Computed values

When a silicon vacancy close to the Si(001)/Si3N4 interface (1.2 Å from interface 1 on the Si side) is calculated with hybrid DFT (HSE06) (remark: one site in one model; shallow levels aren't counted; includes a wider rearrangement of the stack; the carrier is trapped on other atoms nearby; its rebonding leaves an atom further out short of a bond), the thermodynamically stable charge state with the Fermi level at the Si valence band maximum is 0.00 e and the thermodynamically stable charge state for E_F at the Si CBM is -2 e.

When a Si vacancy near the interface of Si2N2O on Si(001) (0.9 Å into the Si from interface 1, at a site bonded to 2 N + 2 Si) is calculated with hybrid DFT (HSE06) (remark: one site in one model; shallow levels aren't counted; a nearby site is lower; a lower state of another sort isn't counted; includes a wider rearrangement of the stack; the carrier is trapped on other atoms nearby; its rebonding leaves an atom further out short of a bond), the thermodynamically stable charge state with the Fermi level at the Si valence band maximum is 2 e and the thermodynamically stable charge state for E_F at the Si CBM is -1 e.

We ran hybrid DFT (HSE06) on O interstitial close to the Si(110)/SiO2 interface (depth of 4.8 Å in amorphous SiO2 from interface 1, 2 Si neighbor(s) in charge state 0, 2 Si neighbor(s) in charge state -2) (remark: one site in one model; shallow levels aren't counted; the defect moves or rebonds away from this site; its depth differs with its charge) and found that its thermodynamically stable charge state with the Fermi level at the Si valence band maximum is 0.00 e and its thermodynamically stable charge state for E_F at the Si CBM is -2 e.

We ran HISS on interstitial H near the interface of HfSiO4 on Si(001) (0.6 Å into the Si from interface 1, the upper (001) face of Si against HfSiO4, bonded to 1 O at charge +1, bonded to 2 Hf at charge -1) (remark: one site in one model; shallow levels aren't counted; its depth differs with its charge) and found that its thermodynamically stable charge state with the Fermi level at the Si valence band maximum is 1 e and its thermodynamically stable charge state for E_F at the Si CBM is -1 e.